DFT results

Compound & Case & Functional & Remark & log10 of the first-order pre-exponential factor for reaction of the adsorbed species in s⁻¹ at 400 °C & log10 of the surface reaction rate constant relative to the adsorbed state, k in s⁻¹, T = 400 °C \\
\hline
a-SiO$_2$ (4.1 OH/nm²) & reaction O-H* + MoOCl4 → O-MoOCl3* + HCl at a full inhibitor layer of acetic acid (bound by AcOH + OH* → C2H3O2* + H2O; 3.4 per nm²), 1.45 nm² cell, gas at 10 Pa & transition-state theory on r²SCAN+rVV10 & not checked against measurements; an unconfirmed saddle; one patch of a glass that a learned potential made; the slab has a lower form; with estimated vibrations & 13.2 & -6.0 \\